Simulation summary

| crystal | space group | case | measured | theory | remark | result |
|---|---|---|---|---|---|---|
| ZnAl6 | R-3m | Ga substituting for Al (site 1 of 3), 1 in 24 | - | LDA | - | D(E) averaged from about 0.4 eV below to about 0.4 eV above E$_F$ 0.358 states/eV per atom |
| (100)-oriented ZrNiGe$_2$ surface | Pmn2$_1$ | 3.9 Å film | - | PBEsol | - | workfunction 4.47 eV |
| Au$_6$Cu | R-3m | neutral Cu monovacancy, 28-atom cell | - | PBE | - | mean radial shift ⟨Δr⟩ of the defect's first neighbours (negative if inward) -0.018 Å; largest host-atom relaxation distance 0.038 Å |
| (11-20)-oriented CdZn$_2$SSe$_2$ surface | P3m1 | 4.0 Å film | - | PBEsol+D3 | - | electron affinity 3.17 eV |
| spinel CdIn$_2$O$_4$ | Fd-3m | neutral Cd monovacancy, 28-atom cell, from the pure elements | - | MACE-MPA-0 (machine-learned potential) | - | E$_f$ 4.69 eV |
| (010)-oriented GaAlS$_3$ surface | Cm | 7.2 Å film | - | PBEsol | - | electron affinity 4.15 eV |
| (001)-oriented ZnSnO$_3$ surface | C2/m | 5.9 Å film | - | PBEsol | - | nearest-neighbor distance averaged over all atoms 1.930 Å; geometric slab thickness excluding atomic radii 4.712 Å; shortest interatomic distance 1.875 Å |
| (11-20)-oriented ordered Mg$_{0.5}$Hg$_{0.5}$Se surface | R3m | 4.3 Å film | - | r2SCAN | - | electron affinity 3.81 eV |
| BN | F-43m | (110) surface, 6.4 Å film | bulk BN (cubic, F-43m): band gap 6.0 eV | LDA | - | computed bandgap energy 2.08 eV |
| Ru$_2$CoPtAl$_4$ | P4/mmm | - | - | PBEsol | - | lattice constant a 2.979 Å; cell length c 11.69 Å; density ρ 9.030 g cm⁻³; nearest-neighbor distance averaged over all atoms 2.537 Å; shortest interatomic distance 2.520 Å |
| (10-10)-oriented Na$_2$LiGa$_3$S$_3$Se$_3$ surface | P31m | 11.1 Å film | - | HSE06@PBE | doubtful: the cells may differ in a second way, such as a distortion that only some of them made, so their differences needn't come from the stated change | ionization potential 6.68 eV |
| (010)-oriented ordered Hf$_{0.5}$Ti$_{0.5}$NbC$_2$ surface | C2/m | 4.7 Å film | - | PBEsol | - | workfunction 3.89 eV |